amorphous In-Ga-Zn oxide (In:Ga:Zn = 1:2:1), Ga atom (bonded to 6 O at 1.92 to 2.16 Å), defect-free, quenched sample 8 / HSE06 on r2SCAN geometries (remark: such values missed their lab check; a learned potential made the glass) / quadrupole coupling C_Q of ⁷¹Ga: -8.8 MHz
amorphous GaZnO_x (Ga/Zn = 5/1), Ga atom (bonded to 4 O; 3.96 Å from the defect) at interstitial H (charge +1; as a hydroxyl; nearest metals Ga at 2.3 Å, Zn at 2.3 Å, Ga at 2.6 Å, Ga at 2.7 Å and Ga at 2.8 Å) / HSE06 on r2SCAN geometries (remark: such values missed their lab check; a learned potential made the glass; includes a lasting rearrangement of the glass) / quadrupole coupling C_Q of ⁷¹Ga: 23.2 MHz
amorphous In-Ga oxide (In:Ga = 1:5), Ga atom (bonded to 5 O; 3.53 Å from the defect) at interstitial H (charge -1; as H on metal; nearest metals Ga at 1.5 Å, Ga at 2.2 Å, Ga at 2.6 Å, Ga at 3.2 Å and Ga at 3.3 Å) / r2SCAN (remark: such values missed their lab check; a learned potential made the glass; usually not the lowest form at this charge) / quadrupole coupling C_Q of ⁷¹Ga: -11.9 MHz / field-gradient asymmetry η: 0.83
amorphous 1:3:2 indium-gallium-zinc oxide, Ga atom (bonded to 4 O; 3.09 Å from the defect) at an O vacancy with one H 2.1 Å away (charge -1; as H on metal; the missing O was bonded to 1 In, 1 Ga and 1 Zn; the metals nearest to the vacant site are Zn at 1.5 Å, Ga at 1.6 Å, In at 2.4 Å, Ga at 3.1 Å and Zn at 3.3 Å) / r2SCAN (remark: such values missed their lab check; a learned potential made the glass; the structure isn't a minimum in HSE06; metals trap two of the electrons, and in HSE06 such forms are almost never as stable as charge +1) / quadrupole coupling C_Q of ⁷¹Ga: 15.8 MHz / field-gradient asymmetry η: 0.61
amorphous Ga2O3, Ga atom (bonded to 5 O; 3.67 Å from the defect) at an O vacancy holding two H (charge +2; as one H on metal and a hydroxyl; the missing O was bonded to 3 Ga; nearest metals Ga at 1.9 Å, Ga at 2.3 Å, Ga at 2.5 Å, Ga at 2.7 Å and Ga at 2.9 Å) / r2SCAN (remark: such values missed their lab check; a learned potential made the glass) / quadrupole coupling C_Q of ⁷¹Ga: 25.1 MHz / field-gradient asymmetry η: 0.58
amorphous Ga-Zn oxide (Ga:Zn = 2:1), Ga atom (bonded to 5 O; to 4 O without the defect; 2.53 Å from the defect) at an O vacancy with one H 4.1 Å away (charge -1; as H on metal; the missing O was bonded to 2 Ga and 1 Zn; the metals nearest to the vacant site are Zn at 1.3 Å, Ga at 1.4 Å, Ga at 2.5 Å, Ga at 3.3 Å and Ga at 3.7 Å) / LAK on r2SCAN geometries (remark: such values missed their lab check; a learned potential made the glass; metals trap two of the electrons; includes a lasting rearrangement of the glass) / quadrupole coupling C_Q of ⁷¹Ga: 7.0 MHz
amorphous Ga-Zn oxide (Ga:Zn = 1:5), Ga atom (bonded to 4 O; 3.04 Å from the defect) at an O vacancy holding one H (charge +1; as H on metal; the missing O was bonded to 1 Ga and 3 Zn; nearest metals Zn at 1.7 Å, Zn at 2.1 Å, Zn at 2.2 Å, Ga at 3.0 Å and Zn at 3.4 Å) / LAK on r2SCAN geometries (remark: such values missed their lab check; a learned potential made the glass) / quadrupole coupling C_Q of ⁷¹Ga: 24.7 MHz
amorphous InGaO_x (In/Ga = 3/1), Ga atom (bonded to 4 O at 1.82 to 1.88 Å), defect-free, quenched sample 6 / r2SCAN (remark: such values missed their lab check; a learned potential made the glass) / quadrupole coupling C_Q of ⁷¹Ga: 11.8 MHz / field-gradient asymmetry η: 0.82
amorphous Ga-Zn oxide (Ga:Zn = 1:2), Ga atom (bonded to 4 O; 3.65 Å from the defect) at an O vacancy holding one H (charge +1; as H on metal; the missing O was bonded to 1 Ga and 3 Zn; nearest metals Ga at 1.8 Å, Zn at 2.3 Å, Zn at 2.4 Å, Zn at 2.5 Å and Zn at 3.6 Å) / HSE06 on r2SCAN geometries (remark: such values missed their lab check; a learned potential made the glass; the sign means little, as η is near 1) / quadrupole coupling C_Q of ⁷¹Ga: 18.5 MHz
a-InGaZnO4 at a low density of 5.53 g/cm³, Ga atom (bonded to 4 O; to 5 O without the defect; 2.26 Å from the defect) at an O vacancy (charge +2; the missing O was bonded to 1 In, 1 Ga and 2 Zn; nearest metals Zn at 1.5 Å, Ga at 2.3 Å, In at 2.4 Å, Ga at 3.2 Å and Zn at 3.3 Å) / r2SCAN (remark: such values missed their lab check; a learned potential made the glass; the sign means little, as η is near 1) / quadrupole coupling C_Q of ⁷¹Ga: -13.9 MHz / field-gradient asymmetry η: 0.90
amorphous InGaO_x (In/Ga = 1/1), Ga atom (bonded to 4 O at 1.81 to 1.93 Å), defect-free, quenched sample 5 / r2SCAN (remark: such values missed their lab check; a learned potential made the glass) / quadrupole coupling C_Q of ⁷¹Ga: -26.7 MHz / field-gradient asymmetry η: 0.58
amorphous In-Ga-Zn oxide (In:Ga:Zn = 2:1:3), Ga atom (bonded to 4 O at 1.82 to 1.90 Å) (the higher in coupling of 2 such), defect-free, quenched sample 7 / r2SCAN (remark: such values missed their lab check; a learned potential made the glass) / quadrupole coupling C_Q of ⁷¹Ga: 19.5 MHz / field-gradient asymmetry η: 0.38